Computed values

| Formula | System | Method | Shortest distance from the molecule's H to the surface's W [Å] | Precursor Si height above the top non-hydrogen atom of the undisturbed layer [Å] | net Bader charge of the adsorbed molecule [e] |
|---|---|---|---|---|---|
| bare W(110) | tris(tert-butoxy)(hydroxy)silane adsorbed on a full inhibitor layer of (dimethylamino)trimethylsilane (bound by SiMe3(NMe2) → SiC5H14N* + ½ H2; 2.0 per nm²), less one molecule per cell,, 1.48 nm² cell | r2SCAN+rVV10 | 2.76 | -0.3 | -0.17 |